Simulation summary

Q: What does a mean-field microkinetic model on r2SCAN+rVV10//rev-vdW-DF2 (worse than guessing on published processes) give for the Pt(acac)2–purge–SiH$_{2}$Cl$_{2}$–purge sequence for thermal ALD of PtSi on the Si-terminated PtSi(011) substrate (lattice constants b < a < c) (doses: 10 Pa for 2 s then 100 Pa for 10 s, with 5 s purges, acac: acetylacetonate) (remark: this model missed its lab check; the model has no sink for the precursor's carbon, so any that stays limits growth; some by-products' volatility is assumed; saturation is unsure, as dense layers rebuild the surface; no growth of PtSi, with solid SiO2 favoured; that may be false, as this functional puts deposition too far uphill)?
A: The net Pt growth per cycle at 400 °C is 0.00 atoms/nm² and the net Si growth per cycle at 400 °C is 0.00 atoms/nm².